First-principles data

Q: What does RPBE on rescaled PBEsol geometries give for adsorbed atomic B on the (111) surface of Cu in Fm-3m (unreconstructed, with the B step (close-packed, with a triangular microfacet), on the vicinal (332) surface with terraces 11.7 Å wide, one B per 7.6 Å of step) (remark: the same calculation in r2SCAN+rVV10 missed its lab check)?
A: The binding energy to the step (from its best terrace site to its best step site, positive if it gathers at steps) is 0.75 eV, the change in the step energy per length (on moving the B from the terrace to the step) is -96 meV/Å, the log10 of the ratio of its best step site's occupancy to its best terrace site's (dilute Boltzmann estimate at 25 °C) is 12.6, the log10 of the ratio of its best step site's occupancy to its best terrace site's (dilute Boltzmann estimate at 200 °C) is 7.9 and the log10 of the ratio of its best step site's occupancy to its best terrace site's (dilute Boltzmann estimate at 400 °C) is 5.6.

Task: estimate the PBEsol on rescaled r²SCAN geometries result for cleavage through a sheet of Cr on Ta sites in the (10-10) plane of TaN in P-6m2 (WC-type structure, 2.95 Cr per nm² or 1 per 4 primitive cells of the plane, neutral cell, cut between atomic planes 1.70 Å apart, with N outermost on one side and Ta on the other) (remark: not checked against measurements; may be of another magnetic state; the clean faces are a reconstruction, which may need heat to form).
Answer: change in the relaxed work of separation per Cr atom (its segregation energy from the crystal to the new surface, negative if it embrittles) -0.20 eV, relative change in the relaxed work of separation (from the pure crystal's) -2.2 % and relaxed work of separation (both faces together) 4.10 J/m²

Q: What does ωB97M-V//r²SCAN+rVV10 give for W(CO)₆ on the 2×1 reconstructed Ge(100) surface terminated by one H per dimer atom (molecular adsorbate, areal density 0.78 nm⁻²) (remark: not checked against measurements)?
A: The adsorption energy (negative if bound) is -0.54 eV.

Q: What does LAK on r²SCAN geometries give for an O atom (bonded to 1 In and 2 Ga at 1.88 to 2.08 Å) in amorphous 2:3:1 indium-gallium-zinc oxide (quenched structure 8, no defects) (remark: such values missed their lab check; a learned potential made the glass)?
A: The quadrupole coupling C_Q of ¹⁷O is 3.28 MHz.

Q: What does RPBE give for Mo at the metal/ceramic-type coincidence boundary joining Ir(111) to the Si-terminated (111) face of 3C-SiC (area per solute 0.77 nm², supercell with 4:3 surface cells, rotation angle 30°, in-plane strains in SiC of 1.9% and 1.9%) (remark: the same calculation in r2SCAN missed its lab check; an idealized interface, with no sites tried inside the SiC; the conductor would break within itself first; includes a transfer of charge that parted faces wouldn't have)?
A: The Rice-Wang change in the work of separation per solute atom (negative if embrittling) (solute on the SiC fracture surface) is 2.41 eV.

Task: estimate the r²SCAN with a full core hole result for an O atom (neighbours Ga at 1.84 Å (which has 4 O), Ga at 1.91 Å (4 O), Ga at 2.01 Å (3 O); 2.95 Å from the defect) at an O vacancy (charge 0; the missing O was bonded to 3 Ga; nearest metals Ga at 1.4 Å, Ga at 1.5 Å, Ga at 2.3 Å, Ga at 3.3 Å and Ga at 3.3 Å) in amorphous Ga2O3 (1 eV broadening, energy scale calibrated to ZnO's measured peak) (remark: such values missed their lab check; a learned potential made the glass).
Answer: onset of the O K-edge absorption (where the cross-section reaches 0.25 Mb) 532.48 eV, centroid of the O K-edge absorption (over 528 to 548 eV) 538.40 eV, peak energy of the O K-edge absorption (1st of 3 peaks) 535.6 eV, peak energy of the O K-edge absorption (2nd of 3 peaks) 538.4 eV and peak energy of the O K-edge absorption (3rd of 3 peaks) 540.4 eV

Q: What does rev-vdW-DF2 give for the reaction Rh(CH2CHCHCH2)(Cp)* → Rh(cyclo[CCHCHCHCH])(CH2CHCHCH2)* + H* on Rh(211) precovered with 7.3 CO per nm² (1.78 nm² cell) (remark: this method missed its lab check on clean surfaces' barriers)?
A: The activation barrier from the adsorbed reactant is 1.27 eV and the energy of the transition state relative to the gas-phase reactant is -1.84 eV.

Task: estimate the PBEsol ΔSCF on r²SCAN+rVV10 geometries result for a surface O atom (bonded to Si, and to Ga of the adsorbate; 0.4 Å below the adsorbate-free surface's top heavy atom) beside the adsorbed product of the step O-GaCl2* + Sb(SiMe3)3 → O-GaCl(Sb(SiMe3)2)* + SiMe3Cl (earlier: GaCl3 monomer binds at O-H and loses Cl as HCl) on α-cristobalite SiO₂ (101) with silanol number α_OH = 4.9 nm⁻² (single silanols) (areal coverage of 0.61 per square nanometer) (remark: its lab check passed, but had no case like this; the product may have lower forms; less sure, as electrons probably drifted into a level that the hole pulls down).
Answer: core-level O 1s binding energy (from the vacuum level of the adsorbate-free surface, calibrated to one measured line) 536.48 eV and core-level O 1s binding-energy shift (relative to the substrate's own line) -1.46 eV

Q: What does HSE06 on r²SCAN geometries give for cubic BN (F-43m) with C on 1.56% of the N sites (1.3×10²¹ cm⁻³) (periodic array of neutral dopants, at the undoped r2SCAN lattice, site symmetry 3m, no spin-orbit coupling) (remark: not checked against measurements; another form is close in energy, and other methods may prefer it)?
A: The magnetic moment per dopant is 1 μB, the magnetic moment on C is 0.25 μB and the magnetic moment on C's neighbors is 0.12 μB.

Task: estimate the r2SCAN meta-GGA result for interstitial N near the interface of SiO2 on Si3N4 (5.9 Å into the amorphous Si3N4 from interface 1, bonded to 3 Si at charge +1, bonded to 3 Si at charge -1, Fermi level at the VBM of amorphous Si3N4, against N2 molecules) (remark: one site in one model; the defect moves or rebonds away from this site; not checked against measurements).
Answer: formation energy (charge +1) 1.57 eV

Task: estimate the HSE06-D3//r²SCAN+rVV10 result for Zr(NEtMe)4 adsorbed on GaN(0001), with OH on three in four of the top Ga atoms and H2O on the rest (coverage 0.95 per nm², reacted: ZrC12H34N4 (with H2 from the surface, on O)) (remark: not checked against measurements; the slab has an unscreened polarization field; the surface is metastable, as it has a lower form; other products may be lower).
Answer: reactive adsorption energy from the gas (negative if exothermic) -2.14 eV

Q: What does DFT-LDA give for P42/nmc tetragonal Hf₀.₅Zr₀.₅O₂ containing 6.25% magnesium and 12.5% niobium on the metal sites (0 GPa, Hf₁₃Zr₁₃Nb₄Mg₂O₆₄ quasirandom supercell, single configuration) (remark: the same calculation in r2SCAN+rVV10 missed its lab check; the tetragonal cell is distorted, and is tetragonal only on average)?
A: The energy relative to the polar Pca21 phase is 30.5 meV per formula unit.

Task: estimate the r2SCAN meta-GGA result for the hafnium-calcium pair (Hf_Zr–Ca_Zr) in m-ZrO₂ (charge state -2).
Answer: Bader charge of O (one atom 4.1 Å from the defect's centre, the higher in value of 2 sorts there) -1.29 e and Bader charge of Zr (one atom 4.3 Å from the defect's centre) 2.64 e

Task: estimate the r²SCAN ΔSCF result for amorphous gallium zinc oxide with an atomic Ga:Zn ratio of 5:1 (pristine) (remark: such values missed their lab check; a learned potential made the glass).
Answer: change in the mean binding-energy difference O 1s less Zn 2p (relative to crystalline ZnO, highest of 8 quenched samples) 0.13 eV and scatter (1σ) of the change in the mean binding-energy difference O 1s less Zn 2p (over 8 quenched samples) 0.09 eV

Task: estimate the DD-r²SCAN result for S on C's site next to interstitial N in 4H-SiC in P63mc (on the hexagonal site of C, net spin 0 μB at charge +1 and 1 μB at charge 0, in a metastable form at charge 0) (remark: one charge is never the lowest (negative U); from an extrapolated curve; such values missed their lab check).
Answer: relaxation energy (charge 0, from the geometry of charge +1) 0.45 eV and Huang Rhys factor (charge 0, from the geometry of charge +1) 8.3

Task: estimate the r²SCAN+rVV10 result for 5-layer MoSe₂ with AbA BcB CaC AbA CaC stacking (stacking order: bottom → top, anions: uppercase) (remark: not checked against measurements).
Answer: mean electrostatic potential at layer 2's atoms minus layer 1's (from the bottom) -40.3 mV, electron transfer upward from layer 1 to layer 2 1.41 ×10¹² cm⁻², mean electrostatic potential at layer 3's atoms minus layer 2's (from the bottom) -49.4 mV, electron transfer upward from layer 2 to layer 3 1.51 ×10¹² cm⁻², mean electrostatic potential at layer 4's atoms minus layer 3's (from the bottom) -47.8 mV and electron transfer upward from layer 3 to layer 4 1.52 ×10¹² cm⁻²

Q: What does PBEsol on r²SCAN geometries give for niobium diffusing interstitially in tetragonal WSi₂ in I4/mmm (remark: not checked against measurements; may not be converged with the cell's size)?
A: The solution energy at the highest saddle (against bulk Nb) is 9.53 eV.

Q: What does r2SCAN meta-GGA give for a Zn atom (bonded to 5 O; 3.52 Å from the defect) at interstitial H (charge +1; as a hydroxyl; nearest metals In at 2.4 Å, Zn at 2.4 Å, Zn at 2.5 Å, Zn at 2.6 Å and Zn at 2.7 Å) in amorphous 2:1:3 indium-gallium-zinc oxide (remark: such values missed their lab check; a learned potential made the glass)?
A: The quadrupole coupling C_Q of ⁶⁷Zn is 15.3 MHz and the field-gradient asymmetry η is 0.68.

Q: What does optB88-vdW//rev-vdW-DF2 give for atomic H adsorbed on Si-terminated NiSi2(111) precovered with 2.6 Si per nm² (1.15 nm² cell) (remark: the same calculation in rev-vdW-DF2 missed its lab check on clean surfaces)?
A: The formation energy (against H2(g)) is -0.38 eV and the change in adsorption energy from the clean surface (positive if weaker) is -0.08 eV.

Task: estimate the r2SCAN meta-GGA result for an O atom (bonded to 3 In and 1 Ga; 3.53 Å from the defect) at interstitial H (charge -1; as H on metal; nearest metals Ga at 1.5 Å, Ga at 2.6 Å, Ga at 2.9 Å, In at 2.9 Å and Ga at 3.0 Å) in amorphous In-Ga oxide (In:Ga = 1:1) (remark: not checked against measurements; a learned potential made the glass; usually not the lowest form at this charge; includes a lasting rearrangement of the glass; without the cell's charged background, about 0.2 eV higher per unit of positive charge; with the core hole its sign may differ).
Answer: initial-state O 1s binding-energy shift (relative to its element's mean in the defect-free film) 0.05 eV and initial-state O 1s binding-energy shift (relative to the same atom without the defect) 0.05 eV

Task: estimate the HSE06 hybrid DFT result for Ir on Al's site in α-Al2O3 in R-3c (charge -2, spin 1, about C3 symmetry) (remark: this charge is never the stable one).
Answer: net spin on all the Al atoms 0.01 electrons, net spin on all the Ir atoms 1.54 electrons and net spin on all the O atoms 0.45 electrons

Q: What does ωB97M-V/C-PCM//B3LYP-D4 give for the aqueous cleavage of the Si-O bond of SiF3-OSiH3 (a cluster model of SiO2) by water (2 further explicit waters, in pure water, associative path) (remark: this method missed its lab check)?
A: The Gibbs energy barrier at 25 °C (largest rise from the reactants or any minimum reached first) is 35.2 kJ/mol and the log10 of the Eyring rate per bond in s⁻¹ (25 °C, in pure water) is 6.6.

Q: What does r2SCAN meta-GGA give for a hydrogen interstitial defect (Hᵢ) in 2H-MoS₂ (M_tot = 1 μ_B at q = 0, M_tot = 0 μ_B at q = -1) (remark: such energies were too low in their lab check)?
A: The vertical photoionization energy (electron release from charge -1) is 0.22 eV, the vertical emission energy if radiative (hole capture at charge -1) is 0.77 eV and the vertical photoionization energy (hole release from charge 0) is 0.94 eV.

Q: What does transition-state theory on HSE06-D3(BJ)//r²SCAN+rVV10 give for the etch step (*Ge)GeCl3 + HCl(g) → *GeH + GeCl4(g) (HCl breaking the last Ge-Ge back bond; once the site has reacted with 2 Cl2) on (2×1)-reconstructed Si₀.₅Ge₀.₅(100) surface with each dimer atom terminated by one chlorine atom (initial-state bond distances at the Ge site: 2.17, 2.17 and 2.18 Å to Cl, 2.57 Å to another Ge, with the 2.57 Å bond breaking, surface cell of 1.22 nm²) (remark: r2SCAN+rVV10 missed its lab check on barriers; includes the strain of a crowded layer; one random arrangement of the alloy)?
A: The log10 of the rate of crossing the barrier in s⁻¹ (from the gas at 1 Torr, per free site, 25 °C) is -6.0, the log10 of the rate of crossing the barrier in s⁻¹ (from the gas at 1 Torr, per free site, 250 °C) is -1.7, the log10 of the rate of crossing the barrier in s⁻¹ (from the gas at 1 Torr, per free site, 600 °C) is 0.8, the log10 of the rate constant of crossing the barrier in s⁻¹ (from the adsorbed state, 25 °C) is -0.7 and the log10 of the rate constant of crossing the barrier in s⁻¹ (from the adsorbed state, 250 °C) is 4.9.